Computed values

Q: What does HSE06 on r2SCAN geometries give for a Ga atom (bonded to 4 O at 1.84 to 1.92 Å) in low-density a-InGaZnO$_{4}$ (ρ = 5.53 g/cm³) (sample 7, generated by quenching, no defect introduced) (remark: such values missed their lab check; a learned potential made the glass; the sign means little, as η is near 1)?
A: The ⁷¹Ga quadrupolar coupling constant C_Q is 12.3 MHz.